## Cu2MnSiSe4 [I-42m]
TASK results
net magnetic moment μ: 0.6 μB per atom